Computed values

Calculations on a configurationally random alloy of Hf0.25Zr0.75Ge2 (Cmcm) with r2SCAN yield a formation energy of -0.59 eV atom⁻¹. Calculations on Ta2ZnN4 (Fd-3m) with r2SCAN yield a formation energy of -0.99 eV atom⁻¹. With r2SCAN, we obtain for alpha-SrSiO3 (C2/c) a formation energy of -3.27 eV atom⁻¹. Experiment gives it a formation enthalpy of -1633.9 kJ/mol (298 K). With r2SCAN, we obtain for CdMg2O3 (P-3m1) a formation energy of -2.35 eV atom⁻¹.